Simulation summary

1. corundum-type gallium oxide, Cr in an interstitial position (Cr_i): r²SCAN with HSE06 band edges (remark: a lower state may be missing; a charge may not be stable; the carriers may be the host's own; a further charge may be stable) highest stable charge state 6 e
2. cubic indium arsenide [F-43m], Cr in an interstitial position (Cr_i): r²SCAN+rVV10 with HSE06 band edges (remark: a lower state may be missing; a charge may not be stable; a further charge may be stable; this method missed its lab check) highest stable charge state 2 e